According to GGA-PBEsol, the tetragonal LaNi<sub>2</sub>SnP(100) surface (No. 129) (8.5-Å-thick slab) has a work function φ of 3.98 eV.